Simulation summary

## cubic NiIrCuGe (#216)
r2SCAN results
calculated band-gap energy (incl. SOC): 0.00 eV

## rhombohedral Pb<sub>2</sub>AsAt (#166)
HSE06 results
calculated band-gap energy (incl. SOC): 0.00 eV

## monoclinic Ta<sub>3</sub>NbPt (#11)
r2SCAN results
calculated band-gap energy (incl. SOC): 0.00 eV

## BaGaSbF (P4/nmm)
HSE06 results
calculated band-gap energy (incl. SOC): 0.00 eV

## orthorhombic TiAuZnAl (#47)
r2SCAN results
calculated band-gap energy (incl. SOC): 0.00 eV

## tetragonal KIrGe (#129)
r2SCAN results
calculated band-gap energy (incl. SOC): 0.00 eV

## tetragonal Au<sub>2</sub>Zn<sub>2</sub>Sn (#127)
r2SCAN results
calculated band-gap energy (incl. SOC): 0.00 eV

## monoclinic Ca<sub>2</sub>LaYTe<sub>4</sub> (#10)
r2SCAN+rVV10 results
calculated band-gap energy (incl. SOC): 0.00 eV

## monoclinic NiPtAs<sub>4</sub> (#14)
HSE06 results
calculated band-gap energy (incl. SOC): 0.00 eV

## hexagonal La<sub>2</sub>PtP<sub>2</sub> (#194)
HSE06 results
calculated band-gap energy (incl. SOC): 0.00 eV

## monoclinic Au<sub>4</sub>Zn<sub>5</sub> (#12)
r2SCAN results
calculated band-gap energy (incl. SOC): 0.00 eV

## monoclinic FrPbSb (#12)
HSE06 results
calculated band-gap energy (incl. SOC): 0.00 eV

## tetragonal HfNi<sub>4</sub>Zn<sub>8</sub> (#139)
r2SCAN results
calculated band-gap energy (incl. SOC): 0.00 eV

## orthorhombic Cu<sub>2</sub>Au<sub>5</sub>Al (#55)
r2SCAN results
calculated band-gap energy (incl. SOC): 0.00 eV

## tetragonal TiTa<sub>2</sub>Sb (#131)
r2SCAN results
calculated band-gap energy (incl. SOC): 0.00 eV

## tetragonal La<sub>2</sub>InSb<sub>4</sub> (#115)
r2SCAN+rVV10 results
calculated band-gap energy (incl. SOC): 0.00 eV

## tetragonal Zr<sub>10</sub>IrSb<sub>5</sub> (#97)
r2SCAN results
calculated band-gap energy (incl. SOC): 0.00 eV

## trigonal V<sub>4</sub>W<sub>3</sub>Ru<sub>2</sub> (#164)
r2SCAN results
calculated band-gap energy (incl. SOC): 0.00 eV

## rhombohedral Co<sub>2</sub>Sb<sub>3</sub> (#167)
r2SCAN results
calculated band-gap energy (incl. SOC): 0.00 eV

## tetragonal W<sub>2</sub>FePt (#123)
r2SCAN results
calculated band-gap energy (incl. SOC): 0.00 eV

## monoclinic La<sub>3</sub>Au<sub>8</sub>Sn<sub>3</sub> (#12)
r2SCAN results
calculated band-gap energy (incl. SOC): 0.00 eV

## monoclinic ordered La<sub>3</sub>SbSe<sub>1.5</sub>S<sub>0.5</sub> (#12)
HSE06 results
calculated band-gap energy (incl. SOC): 0.00 eV

## Ta7Ir (Pm-3)
r2SCAN results
calculated band-gap energy (incl. SOC): 0.00 eV

## tetragonal MnAgAu (#107)
r2SCAN results
calculated band-gap energy (incl. SOC): 0.00 eV

## tetragonal NbFeIr<sub>2</sub> (#123)
r2SCAN results
calculated band-gap energy (incl. SOC): 0.00 eV

## tetragonal PbBi<sub>2</sub>O<sub>6</sub> (#136)
r2SCAN results
calculated band-gap energy (incl. SOC): 0.00 eV
measured: PbBi2O6 (phase not stated): optical gap = 1.92 eV (diffuse reflectance)

## Ac2BiHO (No. 119)
r2SCAN results
calculated band-gap energy (incl. SOC): 0.00 eV

## rhombohedral Sc<sub>4</sub>Ir<sub>3</sub>Pt (#166)
r2SCAN results
calculated band-gap energy (incl. SOC): 0.00 eV

## Ba5Al5Sn (P-6m2)
r2SCAN results
calculated band-gap energy (incl. SOC): 0.00 eV

## hexagonal CaHf<sub>2</sub>N<sub>3</sub> (#194)
r2SCAN results
calculated band-gap energy (incl. SOC): 0.00 eV

## cubic BaIr<sub>4</sub>In<sub>12</sub> (#229)
r2SCAN results
calculated band-gap energy (incl. SOC): 0.00 eV

## ScIrSi (P-62m)
r2SCAN results
calculated band-gap energy (incl. SOC): 0.00 eV